Computed values

Crystal	Space group	Method	Result
UYCl$_{6}$	R$\bar{3}$	r2SCAN+U	density of states effective mass for electrons 5.7 m_e; N$_{C}$ (300 K) 3.4e+20 per cm³; separation between the lowest conduction band and the next one of the same spin 0.06 eV; spin splitting between the conduction band edges 0.21 eV; hole DOS effective mass 33 m_e; valence band effective density of states N$_{v}$ at 300 K 4.7e+21 per cm³
SrF	Fddd	DFT-r2SCAN	Re ε$_{r}$ at 633 nm wavelength -2.5; ε″(633 nm) 2.2
GaRb$_{3}$Sb$_{2}$	Ibam	r2SCAN+rVV10	ΔE$_{f}$ -0.52 eV per atom
PtNb$_{3}$Ta$_{4}$	P4/mmm	DFT-r2SCAN	plasma energy 6.19 eV; √⟨v_F²⟩ 6.46 ×10⁵ m/s; resistivity–mean free path product (ρλ) 8.73 ×10⁻¹⁶ Ω m²; ω$_{p}$,min 6.14 eV; plasma frequency along the direction where it is highest 6.21 eV; resistivity–mean free path product along the best axis 8.63 ×10⁻¹⁶ Ω m²
AmRb$_{3}$O$_{4}$	P2/c	DFT-HSE06	theoretical energy gap 2.04 eV
Hf$_{2}$MgSc	P4mm	DFT-r2SCAN	average Sc Bader charge 0.96 e; average Mg Bader charge 0.42 e; average Hf Bader charge -0.69 e
CsClF$_{4}$	I4/mcm	DFT-r2SCAN	m$_{e}$* in the ab plane 2.4 m_e; electron effective mass m$_{e}$* along the c direction 2.2 m_e
beta-NiLaSb$_{3}$	-	DFT-r2SCAN	orbital-resolved DOS at E$_{F}$ for La 5d (eV⁻¹ per La atom) 0.17; orbital-resolved DOS at E$_{F}$ for La 4f (eV⁻¹ per La atom) 0.064; orbital-resolved DOS at E$_{F}$ for Ni 3d (eV⁻¹ per Ni atom) 0.31; orbital-resolved DOS at E$_{F}$ for Sb 5s (eV⁻¹ per Sb atom) 0.032; orbital-resolved DOS at E$_{F}$ for Sb 5p (eV⁻¹ per Sb atom) 0.22